DFT results

According to r2SCAN meta-GGA, BaCaMgF6 [P-31c] has a Ba 5p orbital occupancy per atom of 5.9, an occupied Ba 5p band center relative to the valence band maximum of -8.20 eV, a F 2p orbital occupancy per atom of 5.8 and an occupied F 2p band center relative to the valence band maximum of -0.86 eV. At the r2SCAN meta-GGA level, Y2Ni4RuGe3 [P-4m2] shows a Ge 4s orbital occupancy per atom of 1.4, an occupied Ge 4s band center relative to the Fermi level of -9.43 eV, a Ge 4p orbital occupancy per atom of 3.2 and an occupied Ge 4p band center relative to the Fermi level of -3.60 eV. At the r2SCAN meta-GGA level, ErCoSn [Pnma] shows a Sn 5p orbital occupancy per atom of 3.2 and an occupied Sn 5p band center relative to the Fermi level of -2.80 eV. At the r²SCAN+rVV10 level, C8H6Cl3NO [Pc] shows a C 2p orbital occupancy per atom of 2.6, an occupied C 2p band center relative to the valence band maximum of -5.38 eV, a H 1s orbital occupancy per atom of 0.6, an occupied H 1s band center relative to the valence band maximum of -5.96 eV, an O 2p orbital occupancy per atom of 4.7 and an occupied O 2p band center relative to the valence band maximum of -3.38 eV. According to r2SCAN meta-GGA, Hg2PO3F [Ibam] has a Hg 5d orbital occupancy per atom of 9.9, an occupied Hg 5d band center relative to the valence band maximum of -5.14 eV, a P 3p orbital occupancy per atom of 1.0, an occupied P 3p band center relative to the valence band maximum of -5.72 eV, an O 2p orbital occupancy per atom of 5.1 and an occupied O 2p band center relative to the valence band maximum of -3.41 eV. According to r2SCAN meta-GGA, La2Ni4InGa [P-3m1] has a Ga 4p orbital occupancy per atom of 2.4 and an occupied Ga 4p band center relative to the Fermi level of -2.77 eV. At the r2SCAN meta-GGA level, CsTl2ScF6 [P21/c] shows a Cs 5p orbital occupancy per atom of 5.9, an occupied Cs 5p band center relative to the valence band maximum of -5.97 eV, a Tl 6s orbital occupancy per atom of 1.9, an occupied Tl 6s band center relative to the valence band maximum of -1.97 eV, a Tl 6p orbital occupancy per atom of 0.4 and an occupied Tl 6p band center relative to the valence band maximum of -2.82 eV. According to r2SCAN meta-GGA, TiVNi6 [P-6m2] has a Ti 3d orbital occupancy per atom of 3.0, an occupied Ti 3d band center relative to the Fermi level of -2.93 eV, a V 3d orbital occupancy per atom of 3.9, an occupied V 3d band center relative to the Fermi level of -2.64 eV, a Ni 3d orbital occupancy per atom of 8.8 and an occupied Ni 3d band center relative to the Fermi level of -2.39 eV. According to r2SCAN meta-GGA, Ba3Ga4Sn4 [Immm] has a Sn 5s orbital occupancy per atom of 1.4, an occupied Sn 5s band center relative to the Fermi level of -7.51 eV, a Sn 5p orbital occupancy per atom of 3.0 and an occupied Sn 5p band center relative to the Fermi level of -2.82 eV. According to r2SCAN meta-GGA, 9R-BaRhO3 has a Ba 5p orbital occupancy per atom of 5.9, an occupied Ba 5p band center relative to the Fermi level of -11.90 eV, a Rh 4d orbital occupancy per atom of 7.0, an occupied Rh 4d band center relative to the Fermi level of -3.83 eV, an O 2p orbital occupancy per atom of 5.0 and an occupied O 2p band center relative to the Fermi level of -3.56 eV. At the r2SCAN meta-GGA level, LiTlTc2O8 [C2/m] shows an O 2p orbital occupancy per atom of 4.7 and an occupied O 2p band center relative to the valence band maximum of -2.25 eV. According to r2SCAN meta-GGA, LaPd3Ge2 [P63/mmc] has a La 5d orbital occupancy per atom of 2.1, an occupied La 5d band center relative to the Fermi level of -2.40 eV, a La 4f orbital occupancy per atom of 0.2, an occupied La 4f band center relative to the Fermi level of -1.88 eV, a Pd 4d orbital occupancy per atom of 9.2 and an occupied Pd 4d band center relative to the Fermi level of -3.36 eV. At the r2SCAN meta-GGA level, CaPdAl3 [P21/m] shows a Pd 4d orbital occupancy per atom of 9.4, an occupied Pd 4d band center relative to the Fermi level of -4.24 eV, an Al 3p orbital occupancy per atom of 2.3 and an occupied Al 3p band center relative to the Fermi level of -3.08 eV. According to r2SCAN meta-GGA, Ca2Au3GaAl4 [P-4m2] has an Au 5d orbital occupancy per atom of 9.6, an occupied Au 5d band center relative to the Fermi level of -5.57 eV, a Ga 4s orbital occupancy per atom of 1.1, an occupied Ga 4s band center relative to the Fermi level of -6.70 eV, a Ga 4p orbital occupancy per atom of 2.6 and an occupied Ga 4p band center relative to the Fermi level of -3.38 eV. At the r²SCAN+rVV10 level, ZrBr2 [P-1] shows a Zr 4d orbital occupancy per atom of 2.9, an occupied Zr 4d band center relative to the valence band maximum of -2.09 eV, a Br 4p orbital occupancy per atom of 5.3 and an occupied Br 4p band center relative to the valence band maximum of -4.05 eV. According to r²SCAN+rVV10, C9H13N5O6 [P-1] has a C 2p orbital occupancy per atom of 2.5, an occupied C 2p band center relative to the valence band maximum of -5.38 eV, a H 1s orbital occupancy per atom of 0.6, an occupied H 1s band center relative to the valence band maximum of -6.48 eV, an O 2p orbital occupancy per atom of 4.6 and an occupied O 2p band center relative to the valence band maximum of -3.62 eV. At the r2SCAN meta-GGA level, Zr5ZnSb2 [I4/mcm] shows a Zr 4d orbital occupancy per atom of 3.3, an occupied Zr 4d band center relative to the Fermi level of -1.53 eV, a Zn 3d orbital occupancy per atom of 9.9, an occupied Zn 3d band center relative to the Fermi level of -6.92 eV, a Sb 5s orbital occupancy per atom of 1.5 and an occupied Sb 5s band center relative to the Fermi level of -10.17 eV. At the r²SCAN+U level, CsV4Se8O24Cl [I4] shows a Cs 5p orbital occupancy per atom of 6.0, an occupied Cs 5p band center relative to the valence band maximum of -7.35 eV, a V 3d orbital occupancy per atom of 3.0, an occupied V 3d band center relative to the valence band maximum of -3.17 eV, a Se 4p orbital occupancy per atom of 2.0 and an occupied Se 4p band center relative to the valence band maximum of -5.82 eV. According to r2SCAN meta-GGA, Fe4Co8Ga3Si [R-3m] has a Ga 4p orbital occupancy per atom of 2.8, an occupied Ga 4p band center relative to the Fermi level of -4.08 eV, a Si 3p orbital occupancy per atom of 3.2 and an occupied Si 3p band center relative to the Fermi level of -4.81 eV. According to r2SCAN meta-GGA, La12Ir6In [Im-3] has a La 5d orbital occupancy per atom of 2.1, an occupied La 5d band center relative to the Fermi level of -1.89 eV, a La 4f orbital occupancy per atom of 0.2, an occupied La 4f band center relative to the Fermi level of -1.76 eV, an Ir 5d orbital occupancy per atom of 8.0 and an occupied Ir 5d band center relative to the Fermi level of -2.60 eV. According to r2SCAN meta-GGA, NiMn3Cr8S16 [R3m] has a S 3p orbital occupancy per atom of 4.8 and an occupied S 3p band center relative to the valence band maximum of -3.35 eV. At the r2SCAN meta-GGA level, Sr2Eu2SnF10 [I4/mmm] shows a Eu 5d orbital occupancy per atom of 0.6, an occupied Eu 5d band center relative to the Fermi level of -8.14 eV, a Eu 4f orbital occupancy per atom of 6.9, an occupied Eu 4f band center relative to the Fermi level of -0.21 eV, a Sn 5s orbital occupancy per atom of 1.8 and an occupied Sn 5s band center relative to the Fermi level of -7.19 eV. According to r2SCAN meta-GGA, Ca3Ga4Si2 [C2/m] has a Ga 4s orbital occupancy per atom of 1.2, an occupied Ga 4s band center relative to the Fermi level of -6.77 eV, a Ga 4p orbital occupancy per atom of 2.6, an occupied Ga 4p band center relative to the Fermi level of -3.11 eV, a Si 3p orbital occupancy per atom of 3.2 and an occupied Si 3p band center relative to the Fermi level of -3.39 eV. At the r2SCAN meta-GGA level, Ba3Lu2IrO9 [P-3m1] shows an Ir 5d orbital occupancy per atom of 6.0, an occupied Ir 5d band center relative to the valence band maximum of -4.98 eV, an O 2p orbital occupancy per atom of 5.0 and an occupied O 2p band center relative to the valence band maximum of -2.18 eV. At the r²SCAN+U level, NaPuO(PO4) [C2/c] shows a Pu 6d orbital occupancy per atom of 1.4, an occupied Pu 6d band center relative to the valence band maximum of -4.23 eV, a Pu 5f orbital occupancy per atom of 4.8, an occupied Pu 5f band center relative to the valence band maximum of -1.37 eV, a P 3p orbital occupancy per atom of 1.0 and an occupied P 3p band center relative to the valence band maximum of -6.08 eV. According to r2SCAN meta-GGA, La2IrPt3Sn4 [P-4m2] has a La 5d orbital occupancy per atom of 2.1, an occupied La 5d band center relative to the Fermi level of -2.53 eV, a La 4f orbital occupancy per atom of 0.2, an occupied La 4f band center relative to the Fermi level of -1.91 eV, an Ir 5d orbital occupancy per atom of 8.2 and an occupied Ir 5d band center relative to the Fermi level of -2.54 eV. At the r2SCAN meta-GGA level, La2Pd2GeBi [P-6m2] shows a Ge 4s orbital occupancy per atom of 1.4, an occupied Ge 4s band center relative to the Fermi level of -8.12 eV, a Ge 4p orbital occupancy per atom of 3.0, an occupied Ge 4p band center relative to the Fermi level of -1.73 eV, a Bi 6s orbital occupancy per atom of 1.6 and an occupied Bi 6s band center relative to the Fermi level of -11.05 eV. At the r2SCAN meta-GGA level, Gd3Rh2Cd3 [P-62m] shows a Cd 4d orbital occupancy per atom of 9.9 and an occupied Cd 4d band center relative to the Fermi level of -9.08 eV. At the r2SCAN meta-GGA level, ZrCo3B2 [R-3m] shows a Zr 4d orbital occupancy per atom of 3.0, an occupied Zr 4d band center relative to the Fermi level of -2.92 eV, a Co 3d orbital occupancy per atom of 7.8, an occupied Co 3d band center relative to the Fermi level of -2.14 eV, a B 2p orbital occupancy per atom of 2.7 and an occupied B 2p band center relative to the Fermi level of -4.29 eV. According to r2SCAN meta-GGA, BiAlTeO6 [P312] has a Bi 6s orbital occupancy per atom of 1.9, an occupied Bi 6s band center relative to the valence band maximum of -8.24 eV, a Bi 6p orbital occupancy per atom of 1.2, an occupied Bi 6p band center relative to the valence band maximum of -4.37 eV, an Al 3p orbital occupancy per atom of 0.6 and an occupied Al 3p band center relative to the valence band maximum of -4.47 eV. According to r2SCAN meta-GGA, La2PdGa7 [P4mm] has a La 5d orbital occupancy per atom of 2.1, an occupied La 5d band center relative to the Fermi level of -2.59 eV, a La 4f orbital occupancy per atom of 0.2, an occupied La 4f band center relative to the Fermi level of -1.62 eV, a Pd 4d orbital occupancy per atom of 9.2 and an occupied Pd 4d band center relative to the Fermi level of -3.68 eV. According to r2SCAN meta-GGA, LaInTeO6 [P-31c] has an O 2p orbital occupancy per atom of 4.9 and an occupied O 2p band center relative to the valence band maximum of -1.92 eV.